AuCu5Sn6 [P-3m1] was studied in PBEsol+D3(BJ), where its density of states within about 0.4 eV of the Fermi level equals 0.310 states/eV per atom.
Within PBEsol, Ga substituting for Al (next to 4 Pt) in Pt2CuAl3 [P-4m2] (1 in 12) is found to have a density of states within about 0.4 eV of the Fermi level of 0.387 states/eV per atom.
SnCuAg2Se4 [I-42m] was studied in PBEsol, where its density of states within about 0.4 eV of the Fermi level equals 0.465 states/eV per atom.
Sc8Ge3BiTe4 [R-3m] was studied in PBEsol, where its density of states within about 0.4 eV of the Fermi level equals 0.280 states/eV per atom.